First-principles data

When a neutral missing In atom (next to 6 In, 7 La and 1 Y) in In6 La5 Y1 (C2/m) (supercell of 24 atoms) is calculated with optPBE-vdW, the density of states within about 0.4 eV of the Fermi level is 0.878 states/eV per atom. We ran DFT (PBEsol) on Se replacing P in As1 Hf1 P1 Zr1 (P-6m2) (1/8 substitution) and found that its density of states within about 0.4 eV of the Fermi level is 0.277 states/eV per atom.